DFT results

r²SCAN run on trigonal Co19Ir5 (P-3m1, no. 164) finished: calculated band gap Eg = 0.00 eV
HSE run on tetragonal Li2MgCl4 (P4122, no. 91) finished: calculated band gap Eg = 7.24 eV
HSE run on triclinic SrCeGd11Cu3O24 (P1, no. 1) finished: calculated band gap Eg = 2.36 eV
HSE run on orthorhombic LaZr3N5 (Cmcm, no. 63) finished: calculated band gap Eg = 1.00 eV
r2SCAN+rVV10 run on trigonal LiGaO2 (P-3m1, no. 164) finished: calculated band gap Eg = 1.92 eV; vs lab value: LiGaO2 (orthorhombic, Pna21): band gap = 5.6 eV
HSE run on AcScS3 (Pnma) finished: calculated band gap Eg = 2.82 eV
HSE run on cubic SiN2 (Pa-3, no. 205) finished: calculated band gap Eg = 6.73 eV
r2SCAN+rVV10 run on trigonal In8Te (P-3m1, no. 164) finished: calculated band gap Eg = 0.00 eV
HSE run on monoclinic Sr10As2Se7 (C2/m, no. 12) finished: calculated band gap Eg = 1.02 eV
r2SCAN+rVV10 run on orthorhombic Ge7SiO16 (Cmmm, no. 65) finished: calculated band gap Eg = 2.85 eV
HSE run on monoclinic Ba2NdAlO5 (P21, no. 4) (remark: 4f levels left out) finished: calculated band gap Eg = 5.37 eV
GGA-PBEsol run on rhombohedral Ba2Cu2Te (R-3m, no. 166) finished: calculated band gap Eg = 0.00 eV